Computed values

beta-MgPd3 (space group Pm-3m) by isotropic Eliashberg theory in PBEsol => isotropic Eliashberg Tc 0.0 K
TaS (tantalum monosulfide) (space group P-6m2) by isotropic Eliashberg theory in PBEsol => isotropic Eliashberg Tc 7.3 K